Calculated properties

Q: What does r2SCAN+rVV10 give for InTe2 [C2/m]?
A: The DOS at EF with SOC is 0.06 per eV per atom.

Q: What does DFT (r2SCAN) give for NiRhIrPt [P4mm]?
A: The DOS at EF with SOC is 0.98 per eV per atom and the cohesive energy including spin-orbit coupling is 5.39 eV atom⁻¹.